Task: estimate the r2SCAN+rVV10 result for tetragonal Bi1 O1 S2 Sb1 (P4/nmm).
Answer: exfoliation energy 31.1 meV/Å², exfoliation energy 47 meV/atom, layer ionisation energy 4.82 eV and layer electron affinity 4.31 eV

Task: estimate the r2SCAN+rVV10 result for BiAuO3 (Pnma).
Answer: exfoliation energy 46.7 meV/Å², exfoliation energy 181 meV/atom, layer ionisation energy 5.84 eV and layer electron affinity 4.52 eV

Q: What does r2SCAN+rVV10 give for monoclinic ruthenium diselenide (RuSe₂) (C2/m)?
A: The exfoliation energy is 24.2 meV/Å², the exfoliation energy is 83 meV/atom, the layer ionisation energy is 5.41 eV and the layer electron affinity is 4.43 eV.

Q: What does r2SCAN+rVV10 give for monoclinic C₁₂H₈CoN₂O₆ (C2/c)?
A: The exfoliation energy is 25.7 meV/Å², the exfoliation energy is 47 meV/atom, the layer ionisation energy is 4.20 eV and the layer electron affinity is 3.50 eV.

Task: estimate the r2SCAN+rVV10 result for monoclinic Sn3 Te4 (C2/m).
Answer: exfoliation energy 21.6 meV/Å², exfoliation energy 49 meV/atom, layer states at Fermi level 0.40 per eV per atom, layer work function 4.97 eV and layer thickness between outermost nuclei 10.98 Å

Q: What does r2SCAN+rVV10 give for orthorhombic dibismuth triselenide (Bi₂Se₃) (Pnma)?
A: The exfoliation energy is 24.8 meV/Å², the exfoliation energy is 118 meV/atom and the exfoliation energy without relaxing the layer is 37.2 meV/Å².

Task: estimate the r2SCAN+rVV10 result for tetragonal Ge2 Te2 Ti1 Zr1 (P4mm).
Answer: exfoliation energy 28.9 meV/Å², exfoliation energy 66 meV/atom, layer states at Fermi level 0.27 per eV per atom, layer band overlap 0.67 eV and layer step in vacuum level 0.19 eV

Q: What does r2SCAN+rVV10 give for monoclinic C4 Cs1 F9 O3 S1 (P2₁)?
A: The exfoliation energy is 9.6 meV/Å², the exfoliation energy is 8 meV/atom, the layer ionisation energy is 7.44 eV, the layer electron affinity is 1.12 eV and the layer thickness between outermost nuclei is 16.30 Å.

Task: estimate the r2SCAN+rVV10 result for rhombohedral Np1 S6 Tl8 (R3̄).
Answer: exfoliation energy 23.8 meV/Å², exfoliation energy 76 meV/atom, layer ionisation energy 4.21 eV and layer electron affinity 2.98 eV

Task: estimate the r2SCAN+rVV10 result for monoclinic F8 Sn2 Zr1 (C2/m).
Answer: exfoliation energy 12.5 meV/Å², exfoliation energy 40 meV/atom and layer ionisation energy 6.70 eV

Q: What does r2SCAN+rVV10 give for monoclinic C₁₂H₁₀Cu₂N₄O₈ (P2₁/c)?
A: The exfoliation energy is 24.7 meV/Å², the exfoliation energy is 30 meV/atom, the layer ionisation energy is 5.30 eV and the layer electron affinity is 3.67 eV.

Task: estimate the r2SCAN+rVV10 result for monoclinic Ge1 Sb1 Te3 (P2₁/m).
Answer: exfoliation energy 22.5 meV/Å², exfoliation energy 65 meV/atom, exfoliation energy from a better stacking 23.1 meV/Å², layer states at Fermi level 0.44 per eV per atom and layer work function 5.00 eV

Q: What does r2SCAN+U+rVV10 give for triclinic F12 Mn1 Mo2 (P1̄)?
A: The exfoliation energy is 16.3 meV/Å², the exfoliation energy is 27 meV/atom, the layer ionisation energy is 7.70 eV, the layer electron affinity is 5.93 eV and the layer thickness between outermost nuclei is 7.37 Å.

Q: What does r2SCAN+rVV10 give for hexagonal Ca1 P2 Sn2 (P6₃/mmc)?
A: The exfoliation energy is 10.6 meV/Å², the exfoliation energy is 28 meV/atom and the exfoliation energy from a better stacking is 23.0 meV/Å².

Task: estimate the r2SCAN+rVV10 result for monoclinic CH₄LiO₃P (P2₁/c).
Answer: exfoliation energy 9.9 meV/Å², exfoliation energy 11 meV/atom, layer ionisation energy 6.79 eV and layer electron affinity 0.44 eV

Q: What does r2SCAN+rVV10 give for triclinic Bi2 F12 Mg1 (P1̄)?
A: The exfoliation energy is 20.4 meV/Å², the exfoliation energy is 33 meV/atom and the layer ionisation energy is 11.06 eV.

Q: What does r2SCAN+rVV10 give for Pd2SbTe2 (P63/mmc)?
A: The exfoliation energy is 38.7 meV/Å², the exfoliation energy is 112 meV/atom, the layer states at Fermi level is 0.48 per eV per atom, the layer work function is 4.99 eV and the layer thickness between outermost nuclei is 5.45 Å.

Task: estimate the r2SCAN+rVV10 result for monoclinic Se3 V2 (C2/m).
Answer: exfoliation energy 21.1 meV/Å², exfoliation energy 65 meV/atom, layer ionisation energy 5.54 eV, layer electron affinity 5.11 eV and layer thickness between outermost nuclei 4.29 Å

Q: What does r2SCAN+rVV10 give for KHICl (Pm)?
A: The exfoliation energy is 9.9 meV/Å², the exfoliation energy is 55 meV/atom, the exfoliation energy without relaxing the layer is 33.8 meV/Å² and the layer step in vacuum level is 0.07 eV.

Q: What does r2SCAN+rVV10 give for monoclinic C₁₄H₁₆CuN₂O₆ (P2₁/c)?
A: The exfoliation energy is 21.5 meV/Å², the exfoliation energy is 33 meV/atom, the exfoliation energy without relaxing the layer is 27.8 meV/Å² and the layer ionisation energy is 4.94 eV.

Task: estimate the r2SCAN+U+rVV10 result for trigonal titanium(II) bromide (TiBr₂) (P3̄m1).
Answer: exfoliation energy 12.8 meV/Å², exfoliation energy 56 meV/atom, layer ionisation energy 5.31 eV and layer electron affinity 3.15 eV

Task: estimate the r2SCAN+rVV10 result for monoclinic Bi1 N1 O6 Se1 (C2/c).
Answer: exfoliation energy 25.5 meV/Å², exfoliation energy 49 meV/atom and layer ionisation energy 7.56 eV

Q: What does r2SCAN+rVV10 give for trigonal Gd2 I2 Si1 (P3̄m1)?
A: The exfoliation energy is 13.7 meV/Å², the exfoliation energy is 43 meV/atom, the exfoliation energy from a better stacking is 14.1 meV/Å² and the layer ionisation energy is 4.86 eV.

Q: What does r2SCAN+rVV10 give for ScIBr2 (C2/m)?
A: The exfoliation energy is 11.7 meV/Å², the exfoliation energy is 60 meV/atom and the layer ionisation energy is 7.06 eV.